## Rb4BaSb2 (R-3m)
HSE06 results
computed Eg: 1.18 eV

## BaSrTh2N4 (P-6m2)
HSE06 results
computed Eg: 1.49 eV

## PtS-type PtO
HSE06 results
computed Eg: 1.03 eV
experiment: PtO (phase not stated): band gap = 1.3 eV (anodic passive film on the metal)

## LiCaSiPN4 (I-4)
HSE06 results
computed Eg: 6.19 eV